Calculated properties

Crystal; Space group; System; Method; Result; observed
Cd2Au3AsO6; No. 12; -; r²SCAN; "density 9.695 g/cm³; mean distance to the nearest neighbour 1.981 Å; lattice constant a 5.648 Å; lattice constant b 9.852 Å; lattice constant c 6.400 Å; β of the conventional cell 108.4 °"; -
Ag2O; No. 74; -; r²SCAN; "density 7.792 g/cm³; mean distance to the nearest neighbour 2.141 Å; lattice constant a 7.293 Å; lattice constant b 8.484 Å; lattice constant c 3.193 Å; mean distance from the Ag site to its 2 nearest neighbours 2.142 Å"; Ag2O (Pn-3m): density = 7.1 g/cm³ (293 to 298 K)
body-centered cubic Ag3PO4; -; uniaxial strain ∥ [001]: -0.8%; HSE; "density 6.261 g/cm³; mean distance to the nearest neighbour 1.861 Å; shortest distance from O to its first shell of neighbours 1.545 Å; longest distance from O to its first shell of neighbours 1.545 Å; mean transverse strain 0.311 %"; unstrained Ag3PO4 (P-43n): density = 6.37 g/cm³
AgNiNb6; No. 200; -; r²SCAN; "density 8.811 g/cm³; mean distance to the nearest neighbour 2.599 Å; lattice constant a 5.148 Å; mean distance from the Ag site to its 12 nearest neighbours 2.893 Å"; -
Ta3Sc; No. 225; -; GGA-PBEsol; "density 13.30 g/cm³; mean distance to the nearest neighbour 2.878 Å; lattice constant a 6.646 Å; mean distance from the Sc site to its 8 nearest neighbours 2.878 Å"; -
CuLiK4AsP; No. 8; -; HSE; "density 2.428 g/cm³; mean distance to the nearest neighbour 2.835 Å; lattice constant a 7.786 Å; lattice constant b 9.992 Å; lattice constant c 5.854 Å; β of the conventional cell 91.94 °"; -
RbTlSc2S4; P-6m2; -; HSE; "density 4.433 g/cm³; mean distance to the nearest neighbour 2.767 Å; lattice constant a 3.820 Å; lattice constant c 15.05 Å; mean distance from the Tl site to its 6 nearest neighbours 3.206 Å"; -
Y5P4S; No. 71; -; GGA-PBEsol; "density 4.595 g/cm³; mean distance to the nearest neighbour 2.767 Å; lattice constant a 3.947 Å; lattice constant b 5.575 Å; lattice constant c 19.72 Å; mean distance from the Y site to its 6 nearest neighbours 2.789 Å"; -
ErYbLi2F8; No. 82; -; GGA-PBEsol; "density 6.092 g/cm³; mean distance to the nearest neighbour 1.946 Å; lattice constant a 5.121 Å; lattice constant c 10.52 Å; mean distance from the Er site to its 8 nearest neighbours 2.255 Å"; -
Ta3Ru2CN4; P3m1; -; r²SCAN; "density 12.62 g/cm³; mean distance to the nearest neighbour 2.141 Å; lattice constant a 2.944 Å; lattice constant c 14.25 Å; mean distance from the Ru site to its 6 nearest neighbours 2.261 Å"; -
Mg4Bi3SbO14; C2/m; -; r²SCAN; "density 6.594 g/cm³; mean distance to the nearest neighbour 2.062 Å; lattice constant a 12.37 Å; lattice constant b 7.407 Å; lattice constant c 7.094 Å; β of the conventional cell 124.0 °"; -
ZnPd2Ag; No. 225; -; r²SCAN; "density 10.65 g/cm³; mean distance to the nearest neighbour 2.694 Å; lattice constant a 6.222 Å; mean distance from the Ag site to its 8 nearest neighbours 2.694 Å"; -
Ti2Ir2Zn; P4/mbm; -; r²SCAN; "density 11.47 g/cm³; mean distance to the nearest neighbour 2.614 Å; lattice constant a 7.335 Å; lattice constant c 2.936 Å; mean distance from the Ti site to its 6 nearest neighbours 2.610 Å"; -
CdGeTe2; P4/mmm; -; r²SCAN; "density 6.674 g/cm³; mean distance to the nearest neighbour 3.011 Å; lattice constant a 4.258 Å; lattice constant c 6.042 Å; mean distance from the Cd site to its 6 nearest neighbours 3.014 Å"; -
NiPdScLi; No. 216; -; GGA-PBEsol; "density 6.265 g/cm³; mean distance to the nearest neighbour 2.653 Å; lattice constant a 6.128 Å; mean distance from the Li site to its 8 nearest neighbours 2.653 Å"; -
Zn2Sn3SeTe4; No. 160; -; GGA-PBEsol; "density 6.734 g/cm³; mean distance to the nearest neighbour 2.948 Å; lattice constant a 4.215 Å; lattice constant c 51.76 Å; mean distance from the Sn site to its 6 nearest neighbours 3.055 Å"; -
CaH4O2Br2; No. 12; -; GGA-PBEsol; "density 2.364 g/cm³; mean distance to the nearest neighbour 1.422 Å; lattice constant b 9.032 Å; lattice constant c 4.210 Å; mean distance from the Ca site to its 2 nearest neighbours 2.290 Å"; -
Ga2Sb2Se3Te3; No. 44; -; r²SCAN; "density 6.254 g/cm³; mean distance to the nearest neighbour 2.808 Å; lattice constant a 3.985 Å; lattice constant b 5.995 Å; lattice constant c 22.28 Å; mean distance from the Ga site to its 6 nearest neighbours 2.865 Å"; -
Ba6ScPbO2; P4/mmm; P4/mmm order with 33% unlike pairs; r²SCAN; "density 5.326 g/cm³; mean distance to the nearest neighbour 2.987 Å"; -
Cu6Ni5Mn; No. 71; -; GGA-PBEsol; "density 9.179 g/cm³; mean distance to the nearest neighbour 2.466 Å; lattice constant a 3.514 Å; lattice constant b 7.137 Å; lattice constant c 10.53 Å; mean distance from the Cu site to its 12 nearest neighbours 2.497 Å"; -
PbAg7; No. 225; -; r²SCAN; "density 10.74 g/cm³; mean distance to the nearest neighbour 2.973 Å; lattice constant a 8.410 Å; mean distance from the Pb site to its 12 nearest neighbours 2.973 Å"; -
Ti2SiN; No. 166; -; r²SCAN; "density 4.573 g/cm³; mean distance to the nearest neighbour 2.233 Å; lattice constant a 2.980 Å; lattice constant c 19.53 Å; mean distance from the Si site to its 12 nearest neighbours 2.846 Å"; -
BeNa2F4; I-42m; -; r²SCAN; "density 2.595 g/cm³; mean distance to the nearest neighbour 1.751 Å"; BeNa2F4 (Pnma): density = 2.47 g/cm³
Zn2LaSrSi2; No. 12; -; r²SCAN; "density 4.955 g/cm³; mean distance to the nearest neighbour 2.716 Å; lattice constant a 14.66 Å; lattice constant b 8.459 Å; lattice constant c 8.939 Å; β of the conventional cell 90.01 °"; -